Computed values

| Compound | Symmetry | Theory | Bulk modulus [GPa] |
|---|---|---|---|
| Y2Co2Ga | C2/c | DFT (r2SCAN) | 90 |
| Rh3In2S2 | R-3m | PET-OMat-S (machine-learned potential) | 103 |